Calculated properties

| Compound | Space group | Functional | Remark | Result |
|---|---|---|---|---|
| strontium subnitride | R-3m | r2SCAN+rVV10 | - | percent expansion of the a axis for 1% volume expansion 0.24; % change in c per 1% change in cell volume 0.51 |
| Pd2SrP2 | I4/mmm | r²SCAN | - | percent expansion of the a axis for 1% volume expansion 0.37; % change in c per 1% change in cell volume 0.26 |
| Bi2Ba2O5 | P21/c | r²SCAN | - | percent expansion of the a axis for 1% volume expansion 0.39; percentage b-axis strain at 1% volumetric strain -0.02; % change in c per 1% change in cell volume 0.63 |
| molybdenum sulfide selenide | P-6m2 | r2SCAN+rVV10 | - | percent expansion of the a axis for 1% volume expansion 0.12; % change in c per 1% change in cell volume 0.76 |
| scheelite-type SrMoO4 | I41/a | r²SCAN | - | percent expansion of the a axis for 1% volume expansion 0.29; % change in c per 1% change in cell volume 0.42 |
| Ti3FeS6 | P-31c | r²SCAN | In frozen waves, with the same functional and other k-points, the mode nearest to the one at 73 cm⁻¹ lies at 84, so that frequency is doubtful; In frozen waves, with the same functional and other k-points, the mode nearest to the one at 102 cm⁻¹ lies at 116, so that frequency is doubtful | percent expansion of the a axis for 1% volume expansion 0.36; % change in c per 1% change in cell volume 0.28 |
| GaFe3Ge2 | P6/mmm | r²SCAN | - | percent expansion of the a axis for 1% volume expansion 0.32; % change in c per 1% change in cell volume 0.37 |
| tetragonal double perovskite barium holmium tantalate | - | r²SCAN | - | percent expansion of the a axis for 1% volume expansion 0.36; % change in c per 1% change in cell volume 0.29 |
| Ba3Sc2WO9 | P-3m1 | r²SCAN | - | percent expansion of the a axis for 1% volume expansion 0.33; % change in c per 1% change in cell volume 0.33 |
| CuAu-I In0.5Al0.5As | - | r2SCAN+rVV10 | - | percent expansion of the a axis for 1% volume expansion 0.33; % change in c per 1% change in cell volume 0.34 |
| La3Ga5GeO14 | P321 | r²SCAN | - | percent expansion of the a axis for 1% volume expansion 0.38; % change in c per 1% change in cell volume 0.25 |
| Ta4N5 | I4/m | r²SCAN | - | percent expansion of the a axis for 1% volume expansion 0.37; % change in c per 1% change in cell volume 0.27 |
| Zn2MoO4(SeO3) | P21 | r²SCAN | - | percent expansion of the a axis for 1% volume expansion 0.05; percentage b-axis strain at 1% volumetric strain 0.57; % change in c per 1% change in cell volume 0.41 |
| NbCrF6 | I4/mmm | r2SCAN+U | - | percent expansion of the a axis for 1% volume expansion 0.17; % change in c per 1% change in cell volume 0.66 |
| ZrHf2N2 | R-3m | r²SCAN | - | percent expansion of the a axis for 1% volume expansion 0.34; % change in c per 1% change in cell volume 0.33 |
| ZrMn6Sn6 | P6/mmm | r²SCAN | - | percent expansion of the a axis for 1% volume expansion 0.36; % change in c per 1% change in cell volume 0.27 |
| SnNb3O6 | P63/mcm | r²SCAN | In frozen waves, with the same functional and other k-points, the mode nearest to the one at 148 cm⁻¹ lies at 158, so that frequency is doubtful | percent expansion of the a axis for 1% volume expansion 0.23; % change in c per 1% change in cell volume 0.55 |
| Ruddlesden–Popper bilayer strontium ruthenate | I4/mmm | r²SCAN | - | percent expansion of the a axis for 1% volume expansion 0.32; % change in c per 1% change in cell volume 0.37 |
| TbCr4Al8 | I4/mmm | r²SCAN | - | percent expansion of the a axis for 1% volume expansion 0.31; % change in c per 1% change in cell volume 0.38 |
| kalicinite (potassium bicarbonate) | - | r2SCAN+rVV10 | - | percent expansion of the a axis for 1% volume expansion 0.33; percentage b-axis strain at 1% volumetric strain 0.26; % change in c per 1% change in cell volume 0.25 |
| NiFeAs | Pm | r²SCAN | - | percent expansion of the a axis for 1% volume expansion 0.30; percentage b-axis strain at 1% volumetric strain 0.34; % change in c per 1% change in cell volume 0.33 |
| Fe6Si2B | P-62m | r²SCAN | - | percent expansion of the a axis for 1% volume expansion 0.28; % change in c per 1% change in cell volume 0.45 |
| Sb2OSeS | C2/m | r2SCAN+rVV10 | - | percent expansion of the a axis for 1% volume expansion 0.46; percentage b-axis strain at 1% volumetric strain 0.15; % change in c per 1% change in cell volume 0.29 |
| cesium nickel bromide | P63/mmc | r2SCAN+U+rVV10 | - | percent expansion of the a axis for 1% volume expansion 0.37; % change in c per 1% change in cell volume 0.25 |